zirconium monosulfide in P4/nmm, tetragonal, -0.8% isotropic strain within the (110) plane | r2SCAN meta-GGA | length of lattice vector a: 3.591 Å | unit-cell parameter c: 5.510 Å | ρ_calc: 5.764 g/cm3 | mean nearest-neighbor separation: 2.600 Å | smallest first-neighbour distance of zirconium: 2.600 Å | d_max from Zr to its first coordination shell: 2.833 Å; vs lab value: unstrained ZrS (tetragonal, P4/nmm): a = 3.55, c = 6.31 Å
ordered In₀.₇₅Al₀.₂₅P₀.₅Sb₀.₅ in P3m1, trigonal | HISS | lowest zone-center optical phonon frequency (negative if imaginary): 31.93 cm-1